Computed values

elementary step CH<sub>2</sub>C(O)NC* + O* → CHC(O)NC* + OH* on Ru(10-15) by harmonic transition-state theory on optB88-vdW//rev-vdW-DF2 (remark: the same calculation in rev-vdW-DF2 missed its lab check on barriers) -> log10 of the forward rate constant in s⁻¹ (200 °C, per site at unit coverages) -2.7, log10 of the forward rate constant in s⁻¹ (300 °C, per site at unit coverages) 0.1, log10 of the forward rate constant in s⁻¹ (400 °C, per site at unit coverages) 2.0, log10 of the backward rate constant in s⁻¹ (300 °C, per site at unit coverages) 5.3
F-transfer step from adsorbed PF<sub>2</sub> to the Mo(110) surface, PF<sub>2</sub>* → PF* + F* by harmonic transition-state theory on RPBE//rev-vdW-DF2 -> log10 of the forward rate constant in s⁻¹ (200 °C) 11.5, log10 of the forward rate constant in s⁻¹ (300 °C) 11.7, log10 of the forward rate constant in s⁻¹ (400 °C) 11.8, log10 of the backward rate constant in s⁻¹ (300 °C, per site at unit coverages) 1.7